Compound  Symmetry  Case  Functional  Remark  Result
AgCu4AuSn2  Amm2  -  r²SCAN  -  near-Fermi-level density of states (DOS, window half-width ≈ 0.4 eV) 0.253 states/eV per atom
ordered Sn0.1Ge0.9  Imm2, no. 44  -  r²SCAN  -  a-axis length 4.078 Å; lattice constant b 20.40 Å; c-axis lattice parameter 5.765 Å
Au2AgZn  P4/mmm, no. 123  neutral N interstitial (N_i), 32-site supercell, all Δμ = 0 relative to the elemental phases  HSE  doubtful: it includes the strain energy of another functional's geometry  formation energy 3.33 eV
MgRh2Si (110) surface  Fm-3m, no. 225  d_slab = 4.2 Å  r²SCAN  -  average nearest-neighbor distance 2.475 Å; slab thickness d between the centres of the outermost atoms 3.010 Å; shortest interatomic distance 2.393 Å
thortveitite-type cobalt(II) pyrophosphate  -  -  HSE  -  calculated band gap E_g 4.45 eV
KZn4P3  R-3m  (11-20) surface, 4.0 Å film  LDA  doubtful: it includes the strain energy of another functional's geometry  surface formation energy 0.57 J m-2
Zr3TaSe7Te  Cm, no. 8  neutral Zr self-interstitial (Zr_i), 36-site supercell  rev-vdW-DF2  -  near-Fermi-level density of states (DOS, window half-width ≈ 0.4 eV) 0.353 states/eV per atom
SnNb2MoS8  P3m1, no. 156  neutral S monovacancy (V_S) (site 1 of 8), 36-site supercell  HSE  -  near-Fermi-level density of states (DOS, window half-width ≈ 0.4 eV) 0.146 states/eV per atom; electron spin polarization in an energy window around E_F -42.18 %; net magnetic moment of the simulation cell (spin only) 2.89 μ_B; largest single-site spin moment (m_max) 0.586 μ_B